Calculated properties

the third transition state in the aqueous cleavage of the Si-Ge bond of Si(GeH3)2(OH)-GeH3 (a cluster model of SiGe) by NH2O⁻, 3 further explicit waters, etchant at 1 mol/L, associative path; at this point: H transfer by ωB97M-V/SMD//B3LYP-D4 → IAO partial charge of the central Si 1.10 e, q_IAO(leaving Ge) -0.13 e
second intermediate in the aqueous cleavage of the Si-Si bond of Si(OH)3-SiH2PH2 (a cluster model of phosphorus-doped silicon) by OH⁻, 3 further explicit waters, etchant at 1 mol/L, associative path; at this point: with the bond broken and a new group on the center by ωB97M-V/SMD//B3LYP-D4 → IAO partial charge of the central Si 1.92 e, q_IAO(leaving Si) -0.20 e
the second intermediate in the aqueous cleavage of the Si-Si bond of SiH2(OH)-SiH3 (a cluster model of silicon) by OH⁻ with N(CH3)4⁺, 3 further explicit waters, etchant at 1 mol/L, its parts already together, associative path; at this point: with the bond broken and a new group on the center by ωB97M-V/SMD//B3LYP-D4 → IAO partial charge of the central Si 1.36 e, q_IAO(leaving Si) -0.27 e
the third transition state in the aqueous cleavage of the Si-Ge bond of Si(OH)3-Ge(SiH3)3 (a cluster model of SiGe) by water, 3 further explicit waters, in pure water, associative path; at this point: H transfer by ωB97M-V/SMD//B3LYP-D4 → IAO partial charge of the central Si 1.95 e, q_IAO(leaving Ge) -0.46 e
second intermediate of Si-Si bond cleavage by OH⁻ in water, computed on the SiF3-SiH2OH cluster model of silicon, 3 further explicit waters, etchant at 1 mol/L, associative path; at this point: with the bond broken and a new group on the center by ωB97M-V/SMD//B3LYP-D4 → IAO partial charge of the central Si 2.00 e, q_IAO(leaving Si) 0.14 e